Q: What does RPBE//rev-vdW-DF2 give for the cleavage of adsorbed NH3 to adsorbed NH2 plus adsorbed H on Mo(110) precovered to 1.1 PhMe per nm² (1.75 nm² cell)?
A: The E_TS − E_IS, with the adsorbed reactant as initial state is 0.81 eV and the reverse activation barrier from the separately adsorbed products is 1.59 eV.

Task: estimate the r2SCAN+rVV10//rev-vdW-DF2 result for the decomposition of surface-bound Ni(CH2CHCH2)(CH2CHCH) to surface-bound Ni(CH2CHCH2) and CH2CHCH on aluminum-terminated NiAl(100) (remark: the same calculation in rev-vdW-DF2 missed its lab check).
Answer: E_TS − E_IS, with the adsorbed reactant as initial state 0.86 eV

Task: estimate the optB88-vdW//rev-vdW-DF2 result for adsorbed SiH2OH splitting into adsorbed SiH2 and OH on tetragonal MoSi2(110) with Mo/Si termination (remark: the same calculation in rev-vdW-DF2 missed its lab check).
Answer: E_TS − E_IS, with the adsorbed reactant as initial state 0.67 eV

Task: estimate the optB88-vdW//rev-vdW-DF2 result for the reaction TiF2* → TiF* + F* on Al-terminated γ-TiAl(110) precovered with 17.5 Al per nm² (1.37 nm² cell) (remark: the same calculation in rev-vdW-DF2 missed its lab check on clean surfaces' barriers).
Answer: E_TS − E_IS, with the adsorbed reactant as initial state 0.55 eV, reverse activation barrier from the separately adsorbed products 0.47 eV and ΔE_TS relative to the clean surface (gas-phase reference for both) -0.07 eV

Task: estimate the rev-vdW-DF2 result for the reaction Ni(CH3C(O)CHC(CH2)O)* → Ni* + CH3C(O)CHC(CH2)O* on Ni/Si-terminated NiSi(010) (axes b < a < c) (remark: this method missed its lab check).
Answer: E_TS − E_IS, with the adsorbed reactant as initial state 0.25 eV

Task: estimate the RPBE//rev-vdW-DF2 result for the decomposition of *HCOOH to *HCO and *OH on CO-modified Ru(0001) (CO coverage 5.9 nm⁻²) (1.02 nm² cell) (remark: the reactant is unbound in this method, so this means little).
Answer: E_TS − E_IS, with the adsorbed reactant as initial state 0.48 eV

Q: What does RPBE//rev-vdW-DF2 give for Zr(CH3CH(CH2)CH3)Cl3* ⟶ ZrCl3* + CH3CH(CH2)CH3* over the Al termination of D023-type ZrAl3(110)?
A: The E_TS − E_IS, with the adsorbed reactant as initial state is 0.39 eV.

Q: What does rev-vdW-DF2 give for the reaction Co(CH3N(CH2)CH2CH2N(CH3)CH3)* → Co* + CH3N(CH2)CH2CH2N(CH3)CH3* on Co/Si-terminated CoSi2(110) (remark: this method missed its lab check; an earlier saddle may be higher)?
A: The E_TS − E_IS, with the adsorbed reactant as initial state is 0.50 eV.

Task: estimate the rev-vdW-DF2 result for the reaction Ni(CH2CHCH2)(Cp)* → Ni(cyclo[CCHCHCHCH])(CH2CHCH2)* + H* on Si-terminated NiSi2(111) precovered with 7.8 Cl per nm² (1.15 nm² cell) (remark: this method missed its lab check on clean surfaces' barriers; the surface itself rearranges; the layer rearranges into a higher form than its reference, and a lower one may exist; a lower path may have been missed).
Answer: E_TS − E_IS, with the adsorbed reactant as initial state 2.18 eV and E_TS − E(gas-phase reactant) 1.52 eV

Q: What does optB88-vdW//rev-vdW-DF2 give for H loss from cyclo[CCH(O)CH2CH2CCHCHCH2]* to the surface, giving cyclo[CCH(O)CH2CH2CCHCHCH]* + H*, on Rh(100) (remark: the same calculation in rev-vdW-DF2 missed its lab check)?
A: The E_TS − E_IS, with the adsorbed reactant as initial state is 0.58 eV.

Q: What does rev-vdW-DF2 give for the reaction Al(C2H5)2(dmap)* → Al(C2H5)(dmap)* + C2H5* on Al-terminated θ-CuAl2(001) (dmap: 1-dimethylamino-2-propoxide) (remark: this method missed its lab check)?
A: The E_TS − E_IS, with the adsorbed reactant as initial state is 0.50 eV and the E_TS − E(gas-phase reactant) is -1.31 eV.

Q: What does r2SCAN+rVV10//rev-vdW-DF2 give for the reaction HCOOH* → HCO* + OH* on Ir(111) precovered with 1.9 hfac per nm² (1.61 nm² cell, hfac: hexafluoroacetylacetonate) (remark: the same calculation in rev-vdW-DF2 missed its lab check on clean surfaces' barriers)?
A: The E_TS − E_IS, with the adsorbed reactant as initial state is 0.33 eV.

Q: What does r2SCAN+rVV10//rev-vdW-DF2 give for the surface reaction SiH3Cl_ad → SiH2Cl_ad + H_ad on Si-terminated TaSi2(10-12) in the presence of 15.7 coadsorbed F per nm² (1.53 nm² cell) (remark: the same calculation in rev-vdW-DF2 missed its lab check on clean surfaces' barriers; the surface itself rearranges; the layer rearranges into a lower form than its reference; an adsorbed state may be short-lived; it may split as it lands; the layer has a lower arrangement that the search missed; counts from the reactant's rearranged layer; the top may be too high, as its layer is in a higher form than the reactant's; the search may have missed a lower arrangement of the layer; may include a further rebuilding of the surface; the saddle is mainly another motion than the bond's breaking)?
A: The E_TS − E_IS, with the adsorbed reactant as initial state is 0.99 eV.

Task: estimate the rev-vdW-DF2 result for CHCNH* → CHCN* + H* on Al/Cu-terminated η2-CuAl(001) (axes b < c < a) (remark: this method missed its lab check).
Answer: E_TS − E_IS, with the adsorbed reactant as initial state 0.78 eV

Q: What does optB88-vdW//rev-vdW-DF2 give for H loss from Si3H8* to give SiH3SiH2SiH2* and H* on the Si-terminated (112) facet of tetragonal-phase WSi2 already carrying 14.5 F adatoms per nm² (1.24 nm² cell) (remark: the same calculation in rev-vdW-DF2 missed its lab check on clean surfaces' barriers; the surface itself rearranges; the layer rearranges into a lower form than its reference; the layer has a lower arrangement that the search missed; counts from the reactant's rearranged layer; the top may be too high, as its layer is in a higher form than the reactant's; may include a further rebuilding of the surface)?
A: The E_TS − E_IS, with the adsorbed reactant as initial state is 1.76 eV.

Task: estimate the RPBE//rev-vdW-DF2 result for the reaction Ru(acac)(CO)* → Ru(CO)* + acac* on Al/Ru-terminated RuAl(110) (acac: acetylacetonate) (remark: the saddle has no imaginary mode on a rigid slab).
Answer: E_TS − E_IS, with the adsorbed reactant as initial state 0.71 eV

Q: What does optB88-vdW//rev-vdW-DF2 give for the bond scission step CHCCHCC* → CCCHCC* + H* on the Al/Co-terminated (110) facet of CoAl decorated with Al adatoms at 14.3 nm⁻² (0.91 nm² cell) (remark: the same calculation in rev-vdW-DF2 missed its lab check on clean surfaces' barriers; the surface itself rearranges)?
A: The E_TS − E_IS, with the adsorbed reactant as initial state is 1.69 eV, the reverse activation barrier from the separately adsorbed products is 1.61 eV and the ΔE_TS relative to the clean surface (gas-phase reference for both) is 1.63 eV.

Task: estimate the RPBE//rev-vdW-DF2 result for the reaction Hf(cyclo[CCHCHCHCH])Cl* → Hf(cyclo[CCHCHCHCH])* + Cl* on Hf/N-terminated HfN(100).
Answer: E_TS − E_IS, with the adsorbed reactant as initial state 1.18 eV

Q: What does optB88-vdW//rev-vdW-DF2 give for the cleavage of one I atom from adsorbed SiI2N(CH3)2 to form SiIN(CH3)2* and I* on the Sc/Si termination of ScSi(010) (axes chosen so that c < a < b) (remark: the same calculation in rev-vdW-DF2 missed its lab check; the saddle is mainly another motion than the bond's breaking; a reactant or product has no intact minimum)?
A: The E_TS − E_IS, with the adsorbed reactant as initial state is 0.06 eV.

Q: What does optB88-vdW//rev-vdW-DF2 give for TaF5* → TaF4* + F* on Al3Ta(110), Al-terminated, 5.0 C2H5 nm⁻² precoverage (1.4 nm² cell) (remark: the same calculation in rev-vdW-DF2 missed its lab check on clean surfaces' barriers; the layer rearranges into a higher form than its reference, and a lower one may exist)?
A: The E_TS − E_IS, with the adsorbed reactant as initial state is 0.15 eV, the E_TS − E(gas-phase reactant) is -0.68 eV and the ΔE_TS relative to the clean surface (gas-phase reference for both) is 1.55 eV.

Task: estimate the optB88-vdW//rev-vdW-DF2 result for the reaction SiI3CH3* → CH3* + SiI3* on Si-terminated ZrSi2(021) (axes c < a < b) (remark: the same calculation in rev-vdW-DF2 missed its lab check; the path may rise further; only an estimate, as no saddle converged; further bonds break past the saddle).
Answer: E_TS − E_IS, with the adsorbed reactant as initial state 0.17 eV and E_TS − E(gas-phase reactant) -0.70 eV

Task: estimate the r2SCAN+rVV10//rev-vdW-DF2 result for H loss from adsorbed cyclopentadienyl to give cyclo[CCHCHCHCH]* and H* on Cu(111) (remark: the same calculation in rev-vdW-DF2 missed its lab check).
Answer: E_TS − E_IS, with the adsorbed reactant as initial state 1.89 eV

Q: What does rev-vdW-DF2 give for NbCl5* → NbCl4* + Cl* on NbSi2(10-12), Si-terminated, 6.5 CH3 nm⁻² precoverage (1.53 nm² cell) (remark: this method missed its lab check on clean surfaces' barriers; the surface itself rearranges; includes a transfer of charge that depends on the cell, and is probably overstated; the layer rearranges into a higher form than its reference, and a lower one may exist; may include a further rebuilding of the surface; getting through the layer probably has a higher barrier)?
A: The E_TS − E_IS, with the adsorbed reactant as initial state is 1.02 eV.

Q: What does RPBE//rev-vdW-DF2 give for SiHBr3(ads) → SiHBr2(ads) + Br(ads) on Si-terminated Mo5Si3(110) (remark: the reactant is unbound in this method, so this means little)?
A: The E_TS − E_IS, with the adsorbed reactant as initial state is 0.43 eV.